Calculated properties

Al5C3N (space group P63/mmc), interstitial Sb | the study of a defect (r2SCAN, against HSE06's band edges, with one trapped carrier's self-interaction removed) | defect formation energy for a midgap Fermi level, minimized over the allowed atomic chemical potentials: 7.89 eV | interstitial formation energy at mid-gap (elemental reference): 7.74 eV
Sr2Al2O5 (space group Ima2), carbon in an interstitial position | the study of a defect (r2SCAN, against HSE06's band edges) | defect formation energy for a midgap Fermi level, minimized over the allowed atomic chemical potentials: 4.39 eV | interstitial formation energy at mid-gap (elemental reference): 4.39 eV
LuTa3O9 (space group P21/m), sodium in an interstitial position | the study of a defect (r2SCAN, against HSE06's band edges, with one trapped carrier's self-interaction removed) | defect formation energy for a midgap Fermi level, minimized over the allowed atomic chemical potentials: -1.04 eV | interstitial formation energy at mid-gap (elemental reference): -2.83 eV
ZnBe3Se4 (space group P-43m), Bi on Se's site | the study of a defect (r2SCAN, against HSE06's band edges) | defect formation energy for a midgap Fermi level, minimized over the allowed atomic chemical potentials: 2.23 eV
ordered Sn0.25Ge0.75O2 (space group Immm), tin-site bismuth | the study of a defect (r2SCAN, against HSE06's band edges, with one trapped carrier's self-interaction removed) | defect formation energy for a midgap Fermi level, minimized over the allowed atomic chemical potentials: 1.72 eV
Ba3Y2O6 (space group I4/mmm), yttrium-site magnesium | the study of a defect (r2SCAN, against HSE06's band edges, with one trapped carrier's self-interaction removed) | defect formation energy for a midgap Fermi level, minimized over the allowed atomic chemical potentials: -0.15 eV
Ag2CdSiTeS3 (space group Cm), sulfur-site carbon | the study of a defect (r2SCAN, against HSE06's band edges) | defect formation energy for a midgap Fermi level, minimized over the allowed atomic chemical potentials: 3.19 eV
AgZnInSe3 (space group Cm), fluorine in an interstitial position | the study of a defect (r2SCAN+rVV10, against HSE06's band edges) | defect formation energy for a midgap Fermi level, minimized over the allowed atomic chemical potentials: 0.43 eV | interstitial formation energy at mid-gap (elemental reference): -2.77 eV
CdIn2SiAs4 (space group I-42m), indium-site zinc | the study of a defect (r2SCAN+rVV10, against HSE06's band edges) | defect formation energy for a midgap Fermi level, minimized over the allowed atomic chemical potentials: 0.29 eV
AgCuCdGeSe4 (space group I-4), interstitial Li | the study of a defect (r2SCAN, against HSE06's band edges) | defect formation energy for a midgap Fermi level, minimized over the allowed atomic chemical potentials: 0.58 eV | interstitial formation energy at mid-gap (elemental reference): -1.51 eV
BaTi5O11 (space group P21/c), Sr on Ba's site | the study of a defect (r2SCAN, against HSE06's band edges) | defect formation energy for a midgap Fermi level, minimized over the allowed atomic chemical potentials: 0.02 eV
GaGe2Sb (space group I-42d), interstitial Al | the study of a defect (r2SCAN+rVV10, against HSE06's band edges) | defect formation energy for a midgap Fermi level, minimized over the allowed atomic chemical potentials: 2.39 eV | interstitial formation energy at mid-gap (elemental reference): 2.33 eV